DFT results

Q: What does DFT-LDA give for a Bi-for-Nb substitution in NbWSe4 in P-3m1, trigonal (Bi doping level: 25%)?
A: The density of states within about 0.4 eV of the Fermi energy is 0.397 states/eV per atom.

Q: What does GGA-PBEsol give for neutral antisite Pd on the Si sublattice (site 3 of 4) in Pt3PdSi4 in Pm, monoclinic (32 atoms/cell)?
A: The density of states within about 0.4 eV of the Fermi energy is 0.216 states/eV per atom.

Q: What does GGA-PBE give for Pt6CoNiSi8 in Cm?
A: The density of states within about 0.4 eV of the Fermi energy is 0.254 states/eV per atom.

Task: estimate the WC result for WMo2 in P-3m1, trigonal.
Answer: density of states within about 0.4 eV of the Fermi energy 0.615 states/eV per atom

Task: estimate the PW91 result for a neutral Ca vacancy in CaIn2 in P63/mmc (36-atom cell).
Answer: density of states within about 0.4 eV of the Fermi energy 0.213 states/eV per atom

Task: estimate the GGA-PBEsol result for an Ag-for-In substitution in InAu2Bi in P-6m2, hexagonal (Ag doping level: 25%).
Answer: density of states within about 0.4 eV of the Fermi energy 0.350 states/eV per atom

Q: What does PBEsol+U give for a neutral Ir vacancy in TiIrO4 in Cmmm, orthorhombic (24 atoms/cell)?
A: The density of states within about 0.4 eV of the Fermi energy is 0.517 states/eV per atom.

Q: What does DFT-LDA give for a Mn-for-Cu substitution in AlCu in R-3m, rhombohedral (1 in every 16 substituted)?
A: The density of states within about 0.4 eV of the Fermi energy is 0.359 states/eV per atom, the spin polarization near the Fermi level is -6.05 %, the total spin moment per cell is 1.913 Bohr magnetons and the largest on-site spin moment is 1.948 Bohr magnetons.

Q: What does GGA-PBE give for an Au-for-Ni substitution in YNi2B2C in I4/mmm, tetragonal (Au doping level: 25%)?
A: The density of states within about 0.4 eV of the Fermi energy is 0.466 states/eV per atom.

Q: What does WC give for an Al-for-Hg substitution (site 3 of 3) in Sr3Ca3Hg4 in Amm2, orthorhombic (Al doping level: 25%)?
A: The density of states within about 0.4 eV of the Fermi energy is 0.915 states/eV per atom.

Task: estimate the r2SCAN+rVV10 result for TaWS2Se2 in P-6m2, hexagonal.
Answer: density of states within about 0.4 eV of the Fermi energy 0.338 states/eV per atom

Q: What does GGA-PBE give for bcc In (remark: doubtful)?
A: The density of states within about 0.4 eV of the Fermi energy is 0.555 states/eV per atom.

Q: What does DFT-LDA give for a freestanding sheet of NbMoSe4 (remark: doubtful)?
A: The density of states within about 0.4 eV of the Fermi energy is 0.543 states/eV per atom.

Q: What does GFN1-xTB (tight binding) give for Cl substituting for S in Zr2Pt3S2Se8 in P-3m1 (1 in 6) (remark: doubtful: it relaxed to a cell whose proportions differ from the given one's by over 8%)?
A: The density of states within about 0.4 eV of the Fermi energy is 0.565 states/eV per atom.

Task: estimate the LDA (VWN) result for a Cl-for-Se substitution in FeSe in P4/nmm, tetragonal (Cl doping level: 25%) (remark: doubtful: the cells may be in different spin or electronic states, so their differences needn't come from the stated change).
Answer: density of states within about 0.4 eV of the Fermi energy 0.900 states/eV per atom, spin polarization near the Fermi level 5.85 %, total spin moment per cell 8.868 Bohr magnetons and largest on-site spin moment 2.100 Bohr magnetons

Task: estimate the GGA-PBEsol result for ZrTaO4 in I41md, tetragonal.
Answer: density of states within about 0.4 eV of the Fermi energy 0.432 states/eV per atom